First-principles data

1. amorphous InGaZnO4 of low density (5.53 g/cm³), O atom (bonded to 2 In and 1 Ga; 2.59 Å from the defect) at an O vacancy (charge +2; the missing O was bonded to 1 In and 2 Ga; nearest metals In at 2.1 Å, Ga at 2.6 Å, Ga at 2.6 Å, In at 3.3 Å and Zn at 3.4 Å): r²SCAN (remark: not checked against measurements; a learned potential made the glass; without the cell's charged background, about 0.2 eV higher per unit of positive charge; with the core hole its sign may differ) O 1s XPS binding energy shift (initial-state approximation) referenced to the mean of all O sites in the defect-free film -0.25 eV, initial-state chemical shift of the O 1s XPS binding energy from the same atom's defect-free value -0.01 eV